Q: What does DD-RSH-CAM give for Re on the Hf site (Re_Hf) in ZrHfO4 (P21, monoclinic) (ordered phase of the alloy)?
A: The minimum Re–O interatomic distance in charge state +3 is 1.73 angstrom, the displacement of Re from the lattice site in charge state +3 is 0.07 angstrom, the minimum Re–O interatomic distance in charge state +2 is 1.81 angstrom, the displacement of Re from the lattice site in charge state +2 is 0.04 angstrom, the minimum Re–O interatomic distance in charge state +1 is 1.94 angstrom and the displacement of Re from the lattice site in charge state +1 is 0.05 angstrom.

Task: estimate the r²SCAN result for Mn on the Ti site (Mn_Ti) in Ti3SiC2 (P63/mmc, hexagonal) (energetically preferred site among the inequivalent ones) (remark: not checked against measurements).
Answer: solution energy of Mn relative to bulk Mn and bulk Ti 1.88 eV

Q: What does r²SCAN+rVV10 on rev-vdW-DF2 geometries give for an ordered monolayer of the alkyne C8H6 (R-C≡CH → RCC* + ½ H2, R = phenyl) on pristine Ir(111) (4.49 molecules/nm², 2 per cell) (remark: this kind of calculation missed its lab check; such changes were mostly too negative)?
A: The coating-induced work function change is -2.51 eV.

Q: What does HSE06 give for the Ni adatom on the S side of free-standing monolayer Janus 2H-WSSe (remark: such sites, shapes and spins missed their lab check)?
A: The spin magnetic moment per supercell, charge state +1 is 1 μ_B, the dNN(Ni–S), q = +1 is 2.26 angstrom, the elevation of the nickel atom above the sheet's outer plane of atoms with charge +1 is 1.21 angstrom, the atomic charge of Ni by Bader partitioning, total charge +1 is 0.63 e, the spin magnetic moment per supercell, charge state 0 is 0.0 μ_B and the dNN(Ni–S), q = 0 is 2.13 angstrom.